Computed values

Ni2AuCd in P4/mmm, +1% [100] uniaxial strain by BEEF-vdW → lowest optical phonon at the zone centre (negative if imaginary) 69.75 cm⁻¹
Ag2Cu2TiTe4 in I-42m by PBEsol → lowest optical phonon at the zone centre (negative if imaginary) 46.87 cm⁻¹
AlNb2GaSb2 in P-4m2 by PET-OMat-S (machine-learned potential) → lowest optical phonon at the zone centre (negative if imaginary) 91.71 cm⁻¹
AlNbO4 in F-43m, pressure: 2 GPa by PBEsol → lowest optical phonon at the zone centre (negative if imaginary) -67.92 cm⁻¹, mean electronic relative permittivity 2.314, long-wavelength refractive index (mean over directions) 1.521, birefringence (extraordinary less ordinary index) 0.000
GeC2N4 in Pn-3m, at the lattice parameters of SiC2N4 by PBEsol → lowest optical phonon at the zone centre (negative if imaginary) -281.4 cm⁻¹
MgZn2S3 in P-4m2 by r2SCAN → lowest optical phonon at the zone centre (negative if imaginary) 58.33 cm⁻¹, mean lattice thermal conductivity at 300 K 15.65 W/(m K), lattice thermal conductivity across the c axis at 300 K 18.06 W/(m K), lattice thermal conductivity along the c axis at 300 K 10.85 W/(m K), mean lattice thermal conductivity at 300 K with a single isotope of each element 16.41 W/(m K)
SrCuSeF in P4/nmm by PET-OMAD-S (machine-learned potential) → lowest optical phonon at the zone centre (negative if imaginary) 52.26 cm⁻¹
NiAlGe in F-43m, pressure: 16 GPa by N12 → lowest optical phonon at the zone centre (negative if imaginary) 263.5 cm⁻¹
ordered ZnS0.25Se0.5Te0.25 in Pmm2, +3.6% [100]/[010] shear strain by Stillinger-Weber (force field) → lowest optical phonon at the zone centre (negative if imaginary) 68.35 cm⁻¹
Nb3W2Mo in P2/m, +2.25% [001] uniaxial strain, lateral dimensions fixed by r2SCAN → lowest optical phonon at the zone centre (negative if imaginary) 102.4 cm⁻¹
LaCu2BiO2Se2 in P4mm by MACE-MPA-0 (machine-learned potential) → lowest optical phonon at the zone centre (negative if imaginary) 27.40 cm⁻¹
LaPtNi in Imma by PET-OMat-S (machine-learned potential) → lowest optical phonon at the zone centre (negative if imaginary) 63.58 cm⁻¹
ordered Mg0.5Cd0.5SnPAs in P1 by HSE06 → lowest optical phonon at the zone centre (negative if imaginary) 63.25 cm⁻¹
ordered SrZr0.5Ti0.5N2 in P4mm by PBEsol → lowest optical phonon at the zone centre (negative if imaginary) 100.8 cm⁻¹
quaternary Heusler MnCoNiSn in F-43m by PET-OMat-S (machine-learned potential) → lowest optical phonon at the zone centre (negative if imaginary) 166.3 cm⁻¹
ordered GeS1.75Te0.25 in Pm, at the lattice parameters of Hf4S7Te by rVV10 → lowest optical phonon at the zone centre (negative if imaginary) -28.99 cm⁻¹
TiNb2Mn3 in P4/mmm by PBEsol → lowest optical phonon at the zone centre (negative if imaginary) 98.57 cm⁻¹
Sr6CuN in C2/m by r2SCAN → lowest optical phonon at the zone centre (negative if imaginary) 51.37 cm⁻¹
BaCa2PBi in P4mm by PET-MAD-S 1.6 (machine-learned potential) → lowest optical phonon at the zone centre (negative if imaginary) 54.66 cm⁻¹
AlB2-type YSi2 by PBEsol+U → lowest optical phonon at the zone centre (negative if imaginary) 136.8 cm⁻¹
BaEu4Cd in P4/mmm by PET-OMat-S (machine-learned potential) → lowest optical phonon at the zone centre (negative if imaginary) 29.85 cm⁻¹
B3N2P in I-4m2, pressure: 12 GPa by PET-MAD-S 1.6 (machine-learned potential) → lowest optical phonon at the zone centre (negative if imaginary) 379.1 cm⁻¹
MgTiAg4 in Cmmm by PBEsol → lowest optical phonon at the zone centre (negative if imaginary) 18.11 cm⁻¹
Sn2GeSi5 in Cmm2 by HSE06 → lowest optical phonon at the zone centre (negative if imaginary) 73.68 cm⁻¹
LaRhPt in Imma by PBEsol → lowest optical phonon at the zone centre (negative if imaginary) 62.04 cm⁻¹, electron-phonon coupling constant λ 0.473, electrons' mean free path at 300 K 3.817 nm
Ta3TiRh4 in I4/mmm by PBEsol → lowest optical phonon at the zone centre (negative if imaginary) 72.89 cm⁻¹
gahnite (ZnAl2O4), -0.75% [110] uniaxial strain by PBEsol → lowest optical phonon at the zone centre (negative if imaginary) 186.9 cm⁻¹
ilmenite-type LiNbO3 in R-3, +1% (0001) biaxial strain by PBEsol → lowest optical phonon at the zone centre (negative if imaginary) 166.8 cm⁻¹, mean electronic relative permittivity 4.479, long-wavelength refractive index (mean over directions) 2.116, birefringence (extraordinary less ordinary index) -0.426 [lab value: unstrained LiNbO3 (R3c): electronic permittivity 4.5 (single crystal, at 1060 nm, square of refractive index at 1.06 um), refractive index 2.2 (average index), size of the birefringence 0.0919 (single crystal, at 600 nm)]
HfTeSe in C2/m, -0.75% (100) biaxial strain by rVV10 → lowest optical phonon at the zone centre (negative if imaginary) 53.65 cm⁻¹
LaAuO2 in R-3m, +1.5% (0001) biaxial strain by MACE-MPA-0 (machine-learned potential) → lowest optical phonon at the zone centre (negative if imaginary) 74.88 cm⁻¹
Rh3Ni2 in C2/m by PBEsol → lowest optical phonon at the zone centre (negative if imaginary) 162.4 cm⁻¹
ReAlSn in I4mm by r2SCAN → lowest optical phonon at the zone centre (negative if imaginary) 153.1 cm⁻¹, mean lattice thermal conductivity at 300 K 18.23 W/(m K), lattice thermal conductivity across the c axis at 300 K 18.86 W/(m K), lattice thermal conductivity along the c axis at 300 K 16.99 W/(m K), mean lattice thermal conductivity at 300 K with a single isotope of each element 19.04 W/(m K)